Simulation summary

With PET-OMAD-S (machine-learned potential), we obtain for Sc6AlGaN8 (C2) a formation energy of -1.71 eV per atom.
Calculations on B8P6SbAs (Amm2) (uniaxial strain ∥ [001]: -3.6%, transverse dimensions constant) with GW (G0W0@r2SCAN) yield a calculated smallest direct gap of 1.443 eV.